HSE run on Co1 Ru2 Sc3 Sn3 (P-62m) finished: calculated band gap Eg = 0.00 eV
HSE run on La1 O12 Sr3 V4 (I4/m) finished: calculated band gap Eg = 0.30 eV
r2SCAN+U run on Ca5 Co1 O6 (C2/m) finished: calculated band gap Eg = 3.21 eV
HSE run on F8 Pu2 Tl1 (C2/m) finished: calculated band gap Eg = 0.26 eV